Computed values

Within DFT (LDA), Al<sub>2</sub>B<sub>2</sub>P<sub>3</sub>Sb [Fmm2] (remark: doubtful: it includes the strain energy of another functional's geometry) is found to have an energy of mixing from AlBSb2 and AlBP2 in the P-4m2 structure of 46.11 meV/atom.